At the AM05 level, the (100) surface of YAl2N3 (space group P21/m) (16.7 Å film) (remark: doubtful: the gap is so narrow that the bands may be crossed or inverted) shows a computed minimum direct band gap of 0.181 eV. At the PBEsol+D3 level, trigonal MgZn₃S₂Se₂ (112̄0) (space group P3m1) (4.0 Å film) shows an ionization potential (IP) of 6.13 eV. According to r²SCAN, monoclinic hafnium titanate (001) (space group C2/m) (6.5 Å film) has a ⟨dNN⟩ of 1.893 Å, a z_max − z_min of the slab's atomic positions of 4.776 Å and a separation of the closest pair of atoms of 1.791 Å. At the PBE+D3(BJ) level, trigonal ZrSeTe (space group P3m1) shows a mean density of states in a window of roughly ±0.2 eV centred on EF of 0.257 states/eV per atom and an average electron speed at the Fermi level of 4.229 10⁵ m/s.